Computed values

Formula	Space group	Method	Lattice mismatch strain on 4H-SiC(0001) (best symmetry-preserving match) [%]	Minimal coincident interface area (MCIA) with 4H-SiC(0001) at 2% tolerance [Å²]	Strain ε of the best simple, symmetry-retaining epitaxial fit to 4H-SiC(0001) [%]	Misfit strain for the best simple match to 4H-SiC(0001) [%]
RbTaO3	Pm-3m	DFT (r2SCAN)	6.5	164	6.5	6.5
cubic ZrAs	Fm$\bar{3}$m, no. 225	DFT (r2SCAN)	7.9	156	20.3	12.8
Ti$_{2}$CS MAX phase	-	DFT (r2SCAN)	3.9	107	3.9	3.9